Simulation summary

Task: estimate the r²SCAN result for a neutral Zr-on-Al antisite in ZrGa2Al (I-4m2) (36-site supercell).
Answer: average outward relaxation of the first-neighbor shell around the defect 0.053 angstrom and largest host-atom relaxation distance 0.093 angstrom

Q: What does HISS give for Sn3Si7 (Imm2)?
A: The electronic DOS in a window of about ±0.4 eV centered on the Fermi energy is 0.044 states/eV per atom.

Task: estimate the HSE result for the Rb2PdCl3I (110) surface (Amm2) (10.3 Å slab).
Answer: mean distance to the closest neighbouring atom 2.619 angstrom, height difference between the highest and lowest nuclei in the film 9.945 angstrom and closest atom–atom distance 2.308 angstrom

Task: estimate the HSE result for MgLu2TiO6 (R-3).
Answer: computed direct band gap 5.172 eV

Q: What does GGA-PBEsol give for a La dopant on a Sr site (next to 4 In and 3 Sn) in Sr2InSn (P21/m) (1 of 16 replaced)?
A: The electronic DOS in a window of about ±0.4 eV centered on the Fermi energy is 0.565 states/eV per atom.

Task: estimate the r²SCAN result for the neutral Sc vacancy (site 2 of 2) in Sc3InAl2N6 (C2/m) (36-site supercell).
Answer: average outward relaxation of the first-neighbor shell around the defect 0.089 angstrom and largest host-atom relaxation distance 0.131 angstrom

Q: What does HISS give for the Hf4O (110) surface (Fdd2) (14.9 Å slab)?
A: The computed band gap Eg is 0.0 eV.

Q: What does HSE give for the neutral Zr vacancy (14-fold site) in Zr2Ga (P63/mmc) (Ga-rich case, periodic cell with 36 atoms) (remark: doubtful: it includes the strain energy of another functional's geometry)?
A: The formation energy is 0.4 eV.

Q: What does r²SCAN give for a Na dopant on a Ba site in rhombohedral barium bismuth oxide (R-3) (1 of 6 replaced)?
A: The electronic DOS in a window of about ±0.4 eV centered on the Fermi energy is 0.099 states/eV per atom.

Task: estimate the r²SCAN result for a Co dopant on a Ru site in Mo3Ru (Pm-3n) (with 25% cobalt).
Answer: unit cell dimension a 4.939 angstrom, average distance from the dopant site to its 12 nearest neighbors 2.727 angstrom and per-atom volume change ΔV/V0 -1.084 %

Q: What does PBEsol+DMFT give for a neutral O vacancy (site 2 of 3) in Li2MnTeO6 (C2) (30-atom cell)?
A: The largest local d moment surviving at long times in the paramagnet is 3.001 μB and the maximum equal-time d-shell moment is 3.203 μB.

Q: What does r²SCAN give for InGaTe3 (Cmc21) (remark: doubtful)?
A: The imaginary refractive index (193 nm) is 2.298.

Q: What does rMS-RPBEl give for a neutral In-on-Si antisite (site 2 of 3) in La2Pd3InSi4 (P-4m2) (30-atom cell)?
A: The electronic DOS in a window of about ±0.4 eV centered on the Fermi energy is 0.341 states/eV per atom.

Q: What does r2SCAN+rVV10 give for the SrAgCrTe3 (010) surface (P21/m) (8.4 Å slab)?
A: The VBM depth below vacuum is 4.6 eV.

Q: What does HSEsol give for the VMo4GeSi2 (101) surface (I4/mcm) (6.5 Å slab)?
A: The electronic DOS in a window of about ±0.2 eV centered on the Fermi energy is 0.463 states/eV per atom.

Task: estimate the HSE06+D3(BJ) result for the neutral S vacancy (site 2 of 6) in Ti2Sn3S6Se4 (P3m1) (45-site supercell) (remark: doubtful).
Answer: total magnetic moment per cell 2 μB

Q: What does HISS+SOC give for the SrZnGa (11-20) surface (P63/mmc) (4.5 Å slab) (remark: doubtful)?
A: The electronic DOS in a window of about ±0.2 eV centered on the Fermi energy is 0.758 states/eV per atom.

Task: estimate the r²SCAN result for an Y dopant on a Sc site (site 1 of 3) in Sc5ZrRh4 (P4/mmm) (1 of 20 replaced).
Answer: ΔE_sub 0.7 eV

Q: What does GGA-PBEsol give for the (11-20) surface of NaCrSe2 (R3m) (3.7 Å film)?
A: The E_surf is 0.5 J/m².

Task: estimate the AK13 result for MnZn2O3 (Cc).
Answer: maximum spin magnetic moment on a single atom 4.496 μB

Task: estimate the r²SCAN result for the α-caesium perrhenate (001) surface (I41/amd) (7.3 Å slab).
Answer: E_vac − E_CBM 2.9 eV

Q: What does GGA-PBEsol give for SmTl3 (Pm-3m)?
A: The ΔEf is -0.3 eV atom⁻¹.
Experiment gives SmTl3 (Pm-3m) a formation enthalpy of -37.91 kcal/mol (AuCu3 type, 298 K, DTA).

Q: What does r2SCAN+D3(BJ) give for NbSn2Se2S4 (C2/m)?
A: The average bond length from S to its 3 closest atoms is 2.558 angstrom and the average bond length from Se to its 3 closest atoms is 2.661 angstrom.

Task: estimate the r²SCAN result for the Fe4ZnGa (110) surface (C2/m) (10.5 Å slab).
Answer: net magnetization 1.8 μB per atom